DFT-r2SCAN predicts that N on O's site with added H near the interface of amorphous Al2O3 on amorphous In3GaZn2O8 (0.1 Å into the amorphous In3GaZn2O8 from interface 1) (remark: one site in one model; a metastable level in HSE06; the glass itself may hold the carrier; the passivant doesn't stay bonded at the defect; includes a wider rearrangement of the stack; its depth differs with its charge; the same calculation in HSE06 missed its lab check) has a transition level above valence band of amorphous In3GaZn2O8 (+5/+4) of 1.04 eV.